DFT results

r²SCAN+rVV10 shifted to the HSE06 gap run on monoclinic CPONCl2 (space group P2_1/c, no. 14) finished: direct absorption edge (α = 1 μm⁻¹) = 4.88 eV, calculated absorption onset relative to the band gap = 0.03 eV, direct absorption edge (α = 10 μm⁻¹) = 5.19 eV, coefficient of direct absorption for 589 nm light = 0.00 per μm, ideal solar conversion efficiency of a 0.5 micron thick PV cell without phonon-assisted absorption = 0.0 %
r²SCAN run on rhombohedral Ca4Pd2AgAu (space group R-3m, no. 166) finished: CIE 1976 lightness = 86, color coordinate a* = 0.00, color parameter b* = 18, metric chroma C*ab = 18
r²SCAN+U run on Ga2V3O8 (space group C2/c) finished: hole effective mass at 36 degrees from the crystallographic c direction = 2.4 m₀, hole effective mass mh* at 36° from the (100) normal = 3.9 m₀, effective mass of holes in the b direction = 6.5 m₀
r²SCAN run on rhombohedral KLi2Cu2As2 (space group R-3m, no. 166) finished: E_f = -0.5 eV per atom
r²SCAN+rVV10 run on orthorhombic SnGe2Te2Se (space group Cmc2_1, no. 36) finished: hole effective mass along [100] = 0.55 m₀, hole effective mass along the c axis = 0.56 m₀, effective mass of holes in the b direction = 0.57 m₀
r²SCAN+rVV10 run on RbTlIn2Br4 (space group P2/m) finished: hole effective mass mh* at 12° from [100] = 0.39 m₀, mh* perpendicular to that direction = 0.40 m₀
r²SCAN+rVV10 run on trigonal Ba2CaPo3 (space group P-3m1, no. 164) finished: electron DOS mass mde = 0.94 m₀, conduction band effective density of states Nc at room temperature = 2.3e+19 cm⁻³, energy separation between the two lowest conduction bands = 1.20 eV, effective mass (holes) = 0.55 m₀, hole DOS mass mdh = 0.55 m₀, hole effective density of states (Nv) at room temperature = 1e+19 cm⁻³
r²SCAN run on hexagonal BaCuP (space group P6_3/mmc, no. 194) finished: single-crystal elastic constant C11 = 122 GPa, single-crystal elastic constant C12 = 29.5 GPa, single-crystal elastic constant C13 = 40.2 GPa, single-crystal elastic constant C33 = 108 GPa, single-crystal elastic constant C44 = 38.6 GPa